First-principles data

[LAK on r2SCAN geometries] amorphous InGaZnO4 (cooled at 270 K/ps), In atom (bonded to 5 O; 2.71 Å from the defect) at interstitial H (charge -1; as a hydroxyl; nearest metals Ga at 2.5 Å, In at 2.7 Å, Zn at 3.0 Å, In at 3.4 Å and In at 3.5 Å) (remark: such values missed their lab check, which had only other elements; a learned potential made the glass; it may ionize in a larger cell; metals trap two of the electrons, and in HSE06 such forms are almost never as stable as charge +1): ¹¹⁵In quadrupole coupling C_Q (eQV_zz/h) = -214 MHz